Calculated properties

Within rev-vdW-DF2, adsorbed BF3 on Pt(111) is found to have a F-B bond length within the adsorbate of 1.32 Å.